{"compound": "Si0.5Ge0.5(100) with Si–OH and Ge–H on every dimer, alternating between the two sides of the row", "system": "etch step (*Ge)(*GeH)(*Si)Si(OH) + H2O(g) → (*GeH)(*Si)Si(OH)2 + *GeH (H2O breaking the Si-Ge back bond), at the Si that starts bonded to O at 1.66, Si at 2.36, Ge at 2.39 and Ge at 2.47 Å, whose 2.39 Å bond breaks, 1.22 nm² cell", "method": "transition-state theory on RPBE//r2SCAN+rVV10", "remark": "r2SCAN+rVV10 missed its lab check on barriers; one random arrangement of the alloy", "base-10 logarithm of the reaction rate in s⁻¹ per unoccupied site, starting from the gaseous reactant at 1 Torr and 25 °C": -22.6, "base-10 logarithm of the reaction rate in s⁻¹ per unoccupied site, starting from the gaseous reactant at 1 Torr and 250 °C": -12.4, "base-10 logarithm of the reaction rate in s⁻¹ per unoccupied site, starting from the gaseous reactant at 1 Torr and 600 °C": -6.9, "log10(k/s⁻¹) for barrier crossing from the adsorbed state at 25 °C": -15.1, "log10(k/s⁻¹) for barrier crossing from the adsorbed state at 250 °C": -3.5}
{"compound": "H-terminated Si(111) with one H per top-layer Si atom", "system": "etch step (*Si)3SiH + H2O(g) → (*Si)2SiH(OH) + *SiH (H2O breaking the Si-Si back bond), 1.15 nm² cell", "method": "transition-state theory on RPBE//r2SCAN+rVV10", "remark": "r2SCAN+rVV10 missed its lab check on barriers", "log10 of the rate per vacant site in s⁻¹ for barrier crossing from the gas phase, 1 Torr and 25 °C": -31.9, "log10 of the rate per vacant site in s⁻¹ for barrier crossing from the gas phase, 1 Torr and 250 °C": -17.1, "log10 of the rate per vacant site in s⁻¹ for barrier crossing from the gas phase, 1 Torr and 600 °C": -9.1}
{"compound": "a-SiO2 with an areal fluorine density of 4.1×10¹⁴ cm⁻²", "system": "ligand transfer F* + AlCl(CH3)2 → CH3* + AlFCl(CH3), which hands CH3 to a top Si atom (originally bonded to 3 O and 1 F), 1.45 nm² cell", "method": "transition-state theory on ωB97M-V//r2SCAN+rVV10 with a CCSD(T) cluster correction", "remark": "r2SCAN+rVV10 missed its lab check on barriers; a higher saddle may lie on the way; one patch of a glass that a learned potential made", "log10 of the rate per vacant site in s⁻¹ for barrier crossing from the gas phase, 1 Torr and 150 °C": -9.1, "log10 of the rate per vacant site in s⁻¹ for barrier crossing from the gas phase, 1 Torr and 250 °C": -7.5, "log10 of the rate per vacant site in s⁻¹ for barrier crossing from the gas phase, 1 Torr and 350 °C": -6.4, "log10(k/s⁻¹) from the adsorbed state at 150 °C": -5.5, "log10(k/s⁻¹) from the adsorbed state at 250 °C": -2.4, "log10(k/s⁻¹) from the adsorbed state at 350 °C": -0.2}
{"compound": "clean Ge(001)-(2×1) surface, εxx = εyy = −1.5%", "system": "reaction AsH3(g) → AsH2* + H* (dissociative adsorption) at the two atoms of one dimer (bare Ge and bare Ge), 2.48 nm² cell", "method": "transition-state theory on rev-vdW-DF2//r2SCAN+rVV10", "remark": "r2SCAN+rVV10 missed its lab check on barriers", "log₁₀ of the rate of crossing the barrier from the gas, per free site, in s⁻¹, at p = 1 Torr and T = 300 °C": 0.9, "log₁₀ of the rate of crossing the barrier from the gas, per free site, in s⁻¹, at p = 1 Torr and T = 400 °C": 1.1, "log₁₀ of the rate of crossing the barrier from the gas, per free site, in s⁻¹, at p = 1 Torr and T = 500 °C": 1.3, "log10(k/s⁻¹) from the adsorbed state at 300 °C": 6.4, "log10(k/s⁻¹) from the adsorbed state at 400 °C": 7.3, "log10(k/s⁻¹) from the adsorbed state at 500 °C": 8.0}
{"compound": "clean GaAs(001)-β2(2×4)", "system": "reaction Zn(CH3)2(g) → ZnCH3* + CH3* (dissociative adsorption) at the two atoms of one dimer (bare As and bare As), the dimer is a top one, 2.55 nm² cell", "method": "transition-state theory on ωB97M-V//r2SCAN+rVV10", "remark": "r2SCAN+rVV10 missed its lab check on barriers; a lower path may exist", "log₁₀ of the rate of crossing the barrier from the gas, per free site, in s⁻¹, at p = 1 Torr and T = 400 °C": -9.2, "log₁₀ of the rate of crossing the barrier from the gas, per free site, in s⁻¹, at p = 1 Torr and T = 550 °C": -7.1, "log₁₀ of the rate of crossing the barrier from the gas, per free site, in s⁻¹, at p = 1 Torr and T = 700 °C": -5.5, "log10(k/s⁻¹) from the adsorbed state at 400 °C": -2.0, "log10(k/s⁻¹) from the adsorbed state at 550 °C": 0.6, "log10(k/s⁻¹) from the adsorbed state at 700 °C": 2.4}
{"compound": "stepped H-terminated 4H-SiC(000-1) surface with bilayer-high steps", "system": "reaction SiH2Cl2(g) + H* → SiH2Cl* + HCl(g) (exchange with a surface group; the two bonds swap partners) at a surface Si atom at a step's edge, 2.62 nm² cell", "method": "transition-state theory on ωB97M-V//r2SCAN+rVV10", "remark": "not checked against measurements; a higher saddle may lie on the way", "log₁₀ of the rate of crossing the barrier from the gas, per free site, in s⁻¹, at p = 1 Torr and T = 1100 °C": -6.3, "log₁₀ of the rate of crossing the barrier from the gas, per free site, in s⁻¹, at p = 1 Torr and T = 1350 °C": -4.8, "log₁₀ of the rate of crossing the barrier from the gas, per free site, in s⁻¹, at p = 1 Torr and T = 1600 °C": -3.7, "log10(k/s⁻¹) from the adsorbed state at 1100 °C": 2.4, "log10(k/s⁻¹) from the adsorbed state at 1350 °C": 4.0}
{"compound": "clean m-HfO2(-111)", "system": "etch step CF3I(g) → CF3 (on 1 Hf and 1 O) + I (on 2 Hf) (CF3I breaking its C-I bond), 1.31 nm² cell", "method": "transition-state theory on HSE06-D3(BJ)//r2SCAN+rVV10", "remark": "not checked against measurements", "log10 of the rate per vacant site in s⁻¹ for barrier crossing from the gas phase, 1 Torr and 25 °C": -21.6, "log10 of the rate per vacant site in s⁻¹ for barrier crossing from the gas phase, 1 Torr and 250 °C": -11.8, "log10 of the rate per vacant site in s⁻¹ for barrier crossing from the gas phase, 1 Torr and 600 °C": -6.4, "log10(k/s⁻¹) from the adsorbed state at 25 °C": -21.6, "log10(k/s⁻¹) from the adsorbed state at 250 °C": -6.8, "log10(k/s⁻¹) from the adsorbed state at 600 °C": 1.0}
{"compound": "bare amorphous InGaZnO4 surface", "system": "etch step *In + *OH + HF(g) → *In-F + H2O(g) (HF turning OH into H2O, with its F going to In; once the site has reacted with 1 HF), 1.16 nm² cell", "method": "transition-state theory on r2SCAN+rVV10", "remark": "not checked against measurements; one patch of a glass that a learned potential made; the products lie above the transition state", "log10 of the rate per vacant site in s⁻¹ for barrier crossing from the gas phase, 1 Torr and 250 °C": 4.8, "log10 of the rate per vacant site in s⁻¹ for barrier crossing from the gas phase, 1 Torr and 600 °C": 3.8, "log10(k/s⁻¹) from the adsorbed state at 25 °C": 8.8, "log10(k/s⁻¹) from the adsorbed state at 250 °C": 10.1, "log10(k/s⁻¹) from the adsorbed state at 600 °C": 10.7}